Calculated properties

With r2SCAN+rVV10, we obtain for Cu2SnHfO4 [Cm] a DOS within ~0.2 eV of EF of 0.189 states/eV per atom.
With PBE, we obtain for CsC8 [Fddd] a mean atomic volume of 14.5 Å³/atom.